DFT results

| Compound | Symmetry | Case | Method | Remark | Average electron speed at the Fermi level [10⁵ m/s] |
|---|---|---|---|---|---|
| MoAl | Cmmm | +3% uniaxial strain along [100] | LDA | doubtful | 5.951 |
| hcp Cd | P63/mmc | - | PBE | doubtful | 12.94 |
| AuCu3-type ScIn3 | Pm-3m | -1.5% biaxial strain in the (111) plane | SCAN | doubtful | 6.146 |
| PbCdTe2 | Cm | - | LDA | - | 3.606 |